Calculated properties

With r2SCAN meta-GGA, we obtain for the (100) surface of HfPtPd2 (I4/mmm) (5.9 Å film) a work function of 4.33 eV.
With HSE06 hybrid DFT, we obtain for cubic Mg₆In₂N (Fm3̄m) a density of states within about 0.2 eV of the Fermi level of 0.394 states/eV per atom.
With mBEEF, we obtain for S substituting for Te (site 5 of 7) in MgCd5ZnTe7 (R3m) (1 in 21) (remark: doubtful: it includes the strain energy of another functional's geometry) a substitution energy of -0.44 eV.
With HSE06 hybrid DFT, we obtain for the (11-20) surface of CsHgInCl6 (P312) (10.1 Å film) an ionization energy of 8.32 eV.
With HSE06+D3(BJ), we obtain for HfTaS2Se2 (P2/m) a density of states within about 0.4 eV of the Fermi level of 0.280 states/eV per atom.
With r2SCAN+D3(BJ)-ATM, we obtain for a neutral Al-site vacancy (VAl) (site 1 of 3) in orthorhombic InAl₃As₄ (I2₁2₁2₁) (32 atoms per supercell, pure elements as reference) a formation energy of 4.43 eV.
Calculations on the rhombohedral Sc₂AsSe (112̄0) surface (R3̄m) (film 3.8 angstroms in thickness) with MACE-MPA-0 (machine-learned potential) yield a surface energy of 0.86 J/m².
Calculations on rhombohedral PbHfO₃ (lead hafnate) (R3̄c) with DFT (PBEsol) yield an onset of strong absorption (10 per μm) of 3.149 eV, a reflectance at 589 nm of 21.37 %, a refractive index at 589 nm of 2.719, an extinction coefficient at 589 nm of 0.000, a refractive index at 193 nm of 2.306 and an extinction coefficient at 193 nm of 1.992.
With DFT-LDA, we obtain for the (110) face of tetragonal GeTe (germanium telluride) (P4/m) (film 13.8 angstroms in thickness) (remark: doubtful: it includes the strain energy of another functional's geometry) a surface energy of 0.27 J/m².
Calculations on Sb at the Se position (SbSe) in rhombohedral BaSrSe₂O₆ (R3̄) (1-in-8 replacement) with DFT (PBEsol) (remark: doubtful: the result may have an error that comes from the set-up or the analysis) yield a largest spin moment on one atom of 0.141 μB.
With r2SCAN meta-GGA, we obtain for the tetragonal Zr₂TiGa₂ (101) surface (P4/mbm) (film 8.3 angstroms in thickness) (remark: doubtful) a work function of 3.64 eV.
Calculations on a neutral Al-site vacancy (VAl) (next to 5 Al, 4 Rh, 4 Ru and 1 Ta) in tetragonal TaRu₂RhAl₂ (P4mm) (48 atoms per supercell, pure elements as reference) with r2SCAN meta-GGA (remark: doubtful) yield a formation energy of 3.91 eV.